First-principles data

CuCrSnS4 (Imma), (110) surface, ending in half a plane of Cu over S by DFT-r2SCAN → outward relaxation of surface Cu atoms relative to the slab center -0.97 Å
MgFe(CO3)2 (P-1), (10-2) surface, ending in 2 O over MgFeC2O2 by r2SCAN+U → sphere-integrated magnetisation of the outermost iron atoms 3.43 Bohr magnetons